Simulation summary

crystal; symmetry; system; functional; calculated ε(lowest unoccupied) − ε(highest occupied) [eV]; net spin magnetic moment per cell [μ_B]; largest single-site spin moment (m_max) [μ_B]
Rb2N3I; P4/mbm; Ge substituting for N (5-fold site), 1 in 12; r2SCAN0; 1.948; 1; 0.132